Simulation summary

Crystal & Space group & System & Functional & WF [eV] \\
\hline
Mo1 Ni1 P1(11-21) surface & P-62m, no. 189 & NiP termination above Mo & DFT-r2SCAN & 4.68 \\